SevenNet-l3i5 (machine-learned potential) run on Sr2SiF8 (space group C2/m) finished: V/N = 15 Å³ per atom
LDA run on MgLaPd2Si (space group I-4m2) finished: V/N = 19 Å³ per atom
PBEsol run on ordered TaAs0.5P1.5 (space group P1) finished: V/N = 16 Å³ per atom
r2SCAN+D4 run on ordered AgZnAl0.5Ga0.5Te3 (space group P1) finished: V/N = 30 Å³ per atom
PBEsol run on BaMg2As2O8 (space group R-3) finished: V/N = 13 Å³ per atom
r2SCAN+SOC run on LaRhAl5 (space group P4/mmm) finished: V/N = 19 Å³ per atom
PBEsol run on Ge2W (space group I4/mmm) finished: V/N = 15 Å³ per atom
PET-OMat-S (machine-learned potential) run on LiScSn2O6 (space group R3), +2.4% uniaxial strain along [0001] finished: V/N = 12 Å³ per atom